Simulation summary

[optB88-vdW on rev-vdW-DF2 geometries] clean Ti(0001), ordered monolayer of the thiol C6H6S (R-SH → RS* + ½ H2, R = phenyl), packing density 3.85 molecules/nm², 2 per supercell (remark: this kind of calculation missed its lab check; r2SCAN+rVV10's magnetism here may be an artefact; such changes were mostly too negative; noisy by about 0.05 eV; a ring has leant over, and binds through its carbons; a packing with broken molecules is lower, so the layer may not last; without spin, though the layer may be magnetic): work-function modification Δϕ due to the coating = -1.41 eV
[RPBE on r2SCAN+rVV10 geometries] shorted FeCAP made of (001)-oriented Pca21 ZrO2 and Mo(110) electrodes, N = 8 cation planes, bcc Mo electrodes strained to the film lattice, abrupt monodomain model, P from the cubic (Fm-3m) fluorite reference, top interface modified by −1/2 O and +1/2 N per outermost cation, P toward the top interface (remark: not checked against measurements): electron barrier shift ΔΦe at the upper interface (nonstoichiometric minus stoichiometric) = -0.68 eV
[transition-state theory with Eckart tunneling on PW6B95-D3(BJ)//ωB97X-D3(BJ)] gas-phase abstraction Ti(N(CH3)2)2Cl2 + NH2 → Ti(CH3NCH2)(N(CH3)2)Cl2 + NH3 (remark: not checked against measurements): common logarithm of the high-pressure limiting rate coefficient in cm³ molecule⁻¹ s⁻¹ at 100 °C = -14.3, common logarithm of the high-pressure limiting rate coefficient in cm³ molecule⁻¹ s⁻¹ at 200 °C = -14.3, common logarithm of the high-pressure limiting rate coefficient in cm³ molecule⁻¹ s⁻¹ at 300 °C = -14.3, common logarithm of the high-pressure limiting rate coefficient in cm³ molecule⁻¹ s⁻¹ at 400 °C = -14.2
[r2SCAN+rVV10] adsorbed NO on Si(111):Cl with every surface Si site bearing one Cl, molecular adsorption, coverage 0.87 nm⁻² (remark: not checked against measurements; the gap nearly closes, so it's sensitive to the cell and method; at best metastable, as a reacted form is lower in r2SCAN+rVV10): binding energy to the surface (negative if bound) = -0.11 eV
[HSE06 on r2SCAN+rVV10 geometries] AbA BcB-stacked Janus bilayer WSSe (S-W-Se/Se-W-S), 4 GPa out-of-plane compression, bottom-to-top site notation, anions capitalized (remark: not checked against measurements): computed band gap Eg = 1.8 eV
[rev-vdW-DF2] bare CoSi2(111), ending in a Si-Co-Si trilayer, ordered monolayer of the carboxylic acid C19H38O2 (R-COOH → RCOO* + ½ H2, R = octadecyl), packing density 5.47 molecules/nm², 2 per supercell (remark: this kind of calculation missed its lab check; such changes were mostly too negative): work-function modification Δϕ due to the coating = -1.68 eV
[HSE06 on r2SCAN+rVV10 geometries] Ruddlesden-Popper Sr5Ti4O13 with 4 Pb for Sr in 2 formula units, lowest arrangement found, stress-free, space group P-1 (remark: not checked against measurements): computed band gap Eg = 3.1 eV
[r2SCAN+rVV10] clean Mo(110), loss peak (mostly the umbrella of CH3 bonded to C; the lower in wavenumber of 2 such) in the infrared difference spectrum (after less before, reacting groups only, field normal to the surface, 20 cm-1 line width) of the step Et* + H* → C2H6 (earlier: C2H6 dissociates at a bond to H), computational cell 1.1 nm² in area (remark: such values missed their lab check in r2SCAN+rVV10; the product may have lower forms): wave number (harmonic) = 1419 cm^-1
[DFT (PBEsol)] SiO2 (amorphous, surface OH: 4.1 nm⁻²), band of the Si-O stretch of OH bonded to Si (mixed with the Si-O stretch of O bonded to Ru and Si; the highest in wavenumber of 3 such; one mode per cell) at the reacting site after the step O-H* + O-Ru(C5H5)* → (O)2Ru* + CpH (earlier: RuCp2 binds at O-H and loses Cp as CpH), computational cell 1.5 nm² in area (remark: such values missed their lab check in r2SCAN+rVV10; one small patch, and a learned potential made the glass; the product may have lower forms): wave number (harmonic) = 1016 cm^-1
[rev-vdW-DF2//r2SCAN+rVV10] amorphous HfOF2, ligand transfer F* + HCl → Cl* + HF, which hands Cl to a top Hf atom (originally bonded to 6 F), 1.39 nm² cell (remark: r2SCAN+rVV10 missed its lab check on barriers; one site of one small amorphous model; the barrier may be largely the molecule's release from another site): activation energy from the adsorbed state = 0.64 eV, transition-state energy relative to the separated reactants = 0.16 eV, energy barrier of the back reaction from the adsorbed products = 0.12 eV, largest cumulative energy rise from any state to a later one on the reaction and desorption pathway = 0.75 eV
[DD-RSH-CAM] CuAu-I GaAlAs2, niobium at the gallium position (Nb_Ga), chemically ordered alloy (remark: not converged with the cell's size; less sure for a partly filled d or f shell; a charge may not be stable): trap level Et − Ev (0/−) = 2.00 eV, trap depth Ec − Et (0/−) = 0.01 eV
[PBE0-D3(BJ)//ωB97X-D3(BJ)] reactant complex of the gas-phase protolysis Ti(N(CH3)2)2Cl2 + HCOOH → Ti(N(CH3)2)2(HCOO)Cl + HCl, calculated as a singlet (remark: not checked against measurements): enthalpy relative to the separated reactants at 298 K = -39.2 kJ mol⁻¹
[r2SCAN meta-GGA] TaN (#187), (10-10) cleavage with Ru replacing Ta atoms at the fracture plane, WC-type structure, 2.95 Ru per nm² or 1 per 4 primitive cells of the plane, charge-neutral cell, cleaved between atomic planes 1.70 Å apart into N- and Ta-terminated sides, with Ru on the relaxed Ta-terminated side (remark: r2SCAN probably overstates the clean faces' magnetism): QTAIM atomic charge q(Ru) = 0.27 e, d_min(Ru-N) = 2.166 Å, height of ruthenium relative to the outermost substrate atom = -0.58 Å
[r2SCAN on HSE06 geometries] sapphire (Al2O3), hydrogen at an interstitial site complexed with lanthanum at the aluminum position (H_i–La_Al), charge 0, spin 1/2, about C1 symmetry, nucleus: O with 4 Al at 1.87 to 1.97 Å and 1 H at 2.02 Å, 2.02 Å from the atom with the most spin (remark: this charge is never the stable one; in a test radical the isotropic part was over 25% off the all-electron value): isotropic part of the ¹⁷O hyperfine tensor = -45.6 MHz, anisotropic part b of the ¹⁷O hyperfine interaction (A∥ = a_iso + 2b) = -10.7 MHz
[r2SCAN meta-GGA] amorphous In-Zn-O with In:Zn = 1:3, Zn atom (bonded to 4 O at 1.89 to 2.08 Å) (the lower in coupling of 2 such), quenched sample no. 6, free of defects (remark: such values missed their lab check; a learned potential made the glass): C_Q (e²qQ/h) of ⁶⁷Zn = -24.1 MHz, EFG asymmetry parameter η = 0.42
[DFT-LDA] perovskite BaTiO3 with 2 Gd for Ba and 1 Ba vacancy in 8 formula units, lowest arrangement found, stress-free, space group P4mm (remark: not checked against measurements; functionals give different forms of the perovskite cell; 4f levels left out): computed band gap Eg = 1.9 eV
[r2SCAN-D4//ωB97X-D3(BJ)] the gas-phase protolysis Sc(MeCp)3 + N2H4 → Sc(NH2NH)(MeCp)2 + MeCpH, MeCpH: 1-methylcyclopentadiene (remark: the same calculation in ωB97M-V missed its lab check on activation energies): enthalpy of activation at 298 K (singlet pathway, from separated reactants) = -7.4 kJ mol⁻¹
[DFT (PBEsol)] rutile TiO2 with 1 Ti replaced by Bi and 1 O by F in a supercell of 16 formula units, configuration: lowest energy found, geometry: stress-free, space group: P1, axes: ideal rutile with a ≤ b, single domain, 0 K, fixed strain (remark: the same calculation in r2SCAN+rVV10 missed its lab check; the rutile cell can't hold a distortion that may lower it; functionals disagree on whether it's polar; the cell is polar, so this may be a frozen ferroelectric's response; undoped rutile TiO2 comes out much too soft): effective k value along c over ±1 MV/cm = 271, induced polarization P_ind at E = 1 MV/cm (along c, stiffer polarity) = 20.37 μC cm⁻², stored energy per unit volume at 1 MV/cm applied along c in the stiffer sense = 9.54 J/cm³, polarization change ΔP from 0 to 1 MV/cm along the softer of the ±c directions = 27.48 μC cm⁻², capacitive energy density at a c-axis field of 1 MV/cm (dielectrically softer polarity) = 11.05 J/cm³
[PBEsol ΔSCF on r2SCAN+rVV10 geometries] TiO2(001) (anatase, hydroxylated, terminal OH at 4.7 nm⁻²), Mg atom (in C5H5Mg; bonded to 5 C, and to 3 O of the surface) of the adsorbed product of the step O-H* + MgCp2 → O-Mg(C5H5)* + CpH, at a coverage of 0.78/nm² (remark: its lab check passed, but had no case like this; the real surface's full reconstruction is left out; its calibration, in a metal, may not carry over; the product may have lower forms): Mg 2p3/2 binding energy (referenced to the vacuum level of the adsorbate-free surface, calibrated to one measured line) = 55.34 eV
[HISS] Si dangling bond (backed by three C) with added S near the interface of nitrided SiO2 on the polar faces of 4H-SiC, Si-face 4H-SiC(0001)/nitrided SiO2 interface 1, 0.7 Å on the 4H-SiC side (remark: one site in one model; a lower structure may be missing; its depth differs with its charge; the same calculation in HSE06 missed its lab check): defect level (0/-1) above EV of 4H-SiC = 2.02 eV
[r2SCAN+rVV10] (100) germanium with a 2×1 dimer reconstruction and every dimer atom singly H-terminated, etch step (*Ge)2(*GeH)Ge(OH) + H2O(g) + NH3(g) → (*Ge)(*GeH)Ge(OH)2 + *GeH + NH3(g) (H2O breaking the Ge-Ge back bond, with NH3 as the proton's relay), simulation box with 1.28 nm² in-plane area: ZPE correction to Ea (adsorbed state → TS) = -0.13 eV, zero-point vibrational energy (ZPVE) contribution to the transition state energy relative to isolated reactants = 0.03 eV, zero-point contribution to the pre-reaction co-adsorption energy of the two molecules = 0.16 eV, ZPE(separated products) − ZPE(separated reactants) = -0.01 eV
[HSE06 hybrid DFT] hexagonal BN, beryllium at the boron position (Be_B), at the measured lattice, charge 0, spin 1/2, about C2v symmetry, nucleus: Be with 3 N at 1.54 to 1.58 Å, part of the defect, 1.58 Å from the atom with the most spin: site-projected net spin of p character (PAW sphere) = -0.011 electrons
[RPBE//r2SCAN+rVV10] rearranged bare C54-TiSi2(001) carrying 7.7 adsorbed N per nm², reaction NH3(g) → N(surface) + 3/2 H2(g), periodic surface cell, 1.57 nm² in area (remark: not checked against measurements; a rebuilt layer, which a real surface needn't reach): mean ΔE_rxn from zero up to this coverage = -0.14 eV
[r2SCAN meta-GGA] α-quartz GeO2, missing oxygen atom complexed with fluorine at the oxygen position (v_O–F_O), lowest-energy configuration for each charge state (remark: not checked against measurements): lowest eigenvalue of the elastic dipole tensor in charge state -1, with the Fermi level at the VBM (positive for lattice expansion) = -8.8 eV, middle principal elastic dipole moment at charge -1, Fermi level at VBM (sign convention: positive expands the crystal) = -2.6 eV, largest principal value of the elastic dipole tensor in charge state -1 with the Fermi level at the VBM (positive for lattice expansion) = 0.2 eV
[rev-vdW-DF2] N(CH3)3* → CH3N(CH2)CH3* + H*, Al/Cu-terminated θ-CuAl2(101) (remark: this method missed its lab check): ETS − EIS, with the adsorbed reactant as initial state = 1.56 eV, apparent activation energy relative to the gas-phase reactant = 0.52 eV
[LAK on r2SCAN geometries] a-InGaZnO (In:Ga:Zn = 2:1:1), O atom (bonded to 2 In and 2 Zn; 2.67 Å from the defect) at an O vacancy with one H 2.1 Å away (charge -1; as H on metal; the missing O was bonded to 2 Ga and 1 Zn; the metals nearest to the vacant site are Ga at 1.6 Å, Zn at 1.9 Å, Ga at 1.9 Å, Ga at 2.7 Å and Zn at 3.4 Å) (remark: such values missed their lab check; a learned potential made the glass; it may ionize in a larger cell; metals trap two of the electrons, and in HSE06 such forms are almost never as stable as charge +1): C_Q(¹⁷O) = -3.16 MHz
[a collision-limit estimate on ωB97M(2)//PBE0-D3(BJ)] the gas-phase reaction NiCl2(NH3) → NiCl2 + NH3 (remark: not checked against measurements): log10 of an upper bound on the high-pressure rate constant in s⁻¹ at 200 °C = 2.8, log10 of an upper bound on the high-pressure rate constant in s⁻¹ at 300 °C = 5.1, log10 of an upper bound on the high-pressure rate constant in s⁻¹ at 400 °C = 6.7
[PBEsol ΔSCF on r2SCAN geometries] hexagonal La2O3 (#164), zirconium at the lanthanum position complexed with silicon at the lanthanum position (Zr_La–Si_La), charge +2, atom: O with 1 Si at 1.68 Å, 1 Zr at 2.20 Å and 2 La at 2.54 Å, 1.7 Å from the defect (remark: such values missed their lab check): O 1s binding energy shift with respect to the corresponding site in the pristine bulk = 1.48 eV, O 1s core-level shift with respect to the site-averaged pristine bulk value = 1.61 eV
[r2SCAN meta-GGA] alpha-GaN, boron at the gallium position (B_Ga): d_min(B–N), q = +1 = 1.53 Å, off-centre displacement of the B atom at charge +1 = 0.51 Å
[PBE0-D3(BJ) on r2SCAN+rVV10 geometries] porous organosilica glass (SiCOH) with Me/Si = 2/3 (simulation cell: Si27C18O45H54), reaction Si-O + CH3OH → Si-OCH3 + H-O of one molecule with one Si-O bond, one bond chosen as representative, 1.62 Å long, coordination 3 O + 1 C at the attacked Si and 2 Si at the leaving O, angle at that O 150° (remark: barely checked against measurements; the glass is a bond-switching model; probably about 0.2 eV too low, to judge by coupled cluster on molecules): TS energy (relative to the isolated molecule and bare glass) = 1.33 eV, activation energy relative to the molecule's lowest-energy state next to the bond = 1.70 eV
[PBEsol on HSE06 geometries] m-HfO2, silicon at the hafnium position complexed with silicon at the hafnium position (Si_Hf–Si_Hf), charge +1, spin 1/2, about C1 symmetry, nucleus: Hf with 7 O at 2.03 to 2.27 Å, 3.39 Å from the atom with the most spin: Voronoi spin population of the atom = 0.001 electrons
[PBE0-D3(BJ)/SMD//B3LYP-D4 with 12 explicit outer waters] reaction of [B(C2H3O2)(OH)2] with H2O in water to give [B(C2H3O2)(OH)3]⁻ and H⁺, ligand, in any protonation state: acetate (remark: the same calculation in ωB97M-V/SMD missed its lab check; the method's mean absolute error on like measurements is 2.2 log units): acid dissociation exponent at 25 °C = 0.4